1. Zr-substituted In₂O₃ (Ia-3, 1.56% of In atoms replaced, dopant density 4.8×10²⁰ cm⁻³), charge-neutral periodic doping, site bonded to 6 oxygen atoms, cell fixed to the undoped r2SCAN lattice, dopant site symmetry 2, no spin-orbit interaction: LAK on r²SCAN geometries (remark: not checked against measurements; another form is close in energy, and other methods may prefer it) number of free electrons per dopant 1
2. Ge-doped InN (P63mc, 6.25% of In sites substituted, 2.0×10²¹ cm⁻³), neutral dopants arranged periodically, fixed undoped r2SCAN cell, without spin-orbit interaction: LAK on r²SCAN geometries (remark: not checked against measurements) number of free electrons per dopant 1